Computed values

Task: estimate the r²SCAN+rVV10 result for La4Bi2PS in Imma.
Answer: permittivity at 633 nm (ε1) 7.2 and permittivity at 633 nm (ε2) 7.0

Q: What does r2SCAN give for LaY₃Pd₁₂ in P4/mmm, #123?
A: The permittivity at 633 nm (ε1) is 17 and the permittivity at 633 nm (ε2) is 12.

Q: What does r2SCAN give for Ca₄PtBi in C2/c, #15?
A: The permittivity at 633 nm (ε1) is 2.3 and the permittivity at 633 nm (ε2) is 7.0.

Task: estimate the r2SCAN result for La₂Ni₃Ir in R-3m, #166.
Answer: permittivity at 633 nm (ε1) -1.4 and permittivity at 633 nm (ε2) 19

Task: estimate the r2SCAN result for NiIr2Zn8 in Immm.
Answer: permittivity at 633 nm (ε1) -3.9 and permittivity at 633 nm (ε2) 20

Task: estimate the r2SCAN result for Ba₂PdAu₇ in P-4m2, #115.
Answer: permittivity at 633 nm (ε1) -1.1 and permittivity at 633 nm (ε2) 12

Task: estimate the r2SCAN result for MnFeZn in I4mm, #107.
Answer: permittivity at 633 nm (ε1) -4.2 and permittivity at 633 nm (ε2) 15

Q: What does r2SCAN give for LaGa5 in I4/mmm?
A: The permittivity at 633 nm (ε1) is -4.4 and the permittivity at 633 nm (ε2) is 28.